First-principles data

Zr₃GeO₈ (001) with a lead (100) overlayer by r2SCAN+rVV10 (remark: this method failed a lab check: work of separation) -> work of separation 0.39 J/m²
titanium aluminide (101) with a ScPd₃ (111) overlayer by r2SCAN+rVV10 -> work of separation 4.14 J/m², shortest distance across 2.65 Å, contact potential 0.10 eV
calcium selenide (100) with a strontium fluoride (111) overlayer by r2SCAN+rVV10 -> work of separation 0.47 J/m², shortest distance across 2.25 Å, interface dipole -0.77 eV
SrMg₂N₂ (0001) with a lead selenide (100) overlayer by r2SCAN+rVV10 -> work of separation 0.75 J/m², shortest distance across 2.42 Å, interface dipole 0.78 eV
La₂Pd₂O₅ (110) with a strontium (0001) overlayer by r2SCAN+rVV10 (remark: this method failed a lab check: work of separation) -> work of separation 3.09 J/m²
praseodymium dihydride (111) with a tantalum (100) overlayer by r2SCAN+rVV10 -> work of separation 2.26 J/m², shortest distance across 1.94 Å, contact potential 0.99 eV
LiAlSi (110) with a CaIn₂P₂ (101̄0) overlayer by r2SCAN+rVV10 -> work of separation 1.04 J/m², shortest distance across 2.43 Å, interface dipole -0.75 eV
lanthanum oxysulfide (0001) with a Ca₅P₃O₁₂F (112̄0) overlayer by r2SCAN+rVV10 -> work of separation 0.74 J/m², shortest distance across 2.15 Å, interface dipole -0.70 eV
ilmenite-type calcium stannate (101̄4) with a SiGe (110) overlayer by r2SCAN+rVV10 -> work of separation 1.90 J/m², shortest distance across 1.64 Å, interface dipole 1.11 eV
gallium oxide (011̄2) (corundum structure) with a platinum (111) overlayer by r2SCAN+rVV10 (remark: this method failed a lab check: a work of adhesion's change between two substrates) -> work of separation 1.62 J/m², work of adhesion (at most twice the metal's surface energy) 1.62 J/m², contact angle 103 degrees
tellurium dioxide (100) with an Ag₂BaSnSe₄ (001) overlayer by r2SCAN+rVV10 -> work of separation 0.31 J/m², shortest distance across 2.38 Å, interface dipole 0.98 eV
Sr₃Ti₂O₇ (001) with a TiTc (100) overlayer by r2SCAN+rVV10 (remark: this method failed a lab check: work of separation) -> work of separation 1.36 J/m²